DFT results

ZB GaAs (structure relaxed at the r²SCAN level) was studied in G₀W₀@r2SCAN, where its theoretical band gap equals 1.45 eV. In the lab, it shows a band gap of 1.42 eV (300 K, bulk).

Within G₀W₀@PBE, Tl₆SI₄ (P4/mnc) (at the r2SCAN+rVV10 geometry) is found to have a theoretical band gap of 2.41 eV. As measured, it has a band gap of 2.1 eV.